DFT results

Cu2CdSnSe2S2 (Fmm2), at 300 K by DFT-r2SCAN => frequency below which heat is carried (50%) 26 cm-1, frequency below which heat is carried (90%) 58 cm-1
RbGdO₂ (R3̄m), temperature: 300 K by DFT-r2SCAN => frequency below which heat is carried (50%) 81 cm-1, frequency below which heat is carried (90%) 159 cm-1
Ba₂GaAsO (P2₁/m), temperature: 600 K by r2SCAN+rVV10 => frequency below which heat is carried (50%) 38 cm-1, frequency below which heat is carried (90%) 109 cm-1
BaCrSn₂F₈ (P1̄), temperature: 300 K by r2SCAN+U+rVV10 => frequency below which heat is carried (50%) 40 cm-1, frequency below which heat is carried (90%) 205 cm-1